Computed values

At the DFT (r2SCAN) level, InNbO4 (P2/c) shows a second-order elastic constant C44 of 70.3 GPa and a second-order elastic constant C66 of 60.1 GPa.